First-principles data

| crystal | space group | functional | result |
|---|---|---|---|
| PrInTe2 | R-3m | DFT (PBE) | mean atomic volume 36.6 Å3/atom |
| Sm2Rh2In | P4/mbm | DFT (r2SCAN) | formation energy -0.79 eV per atom |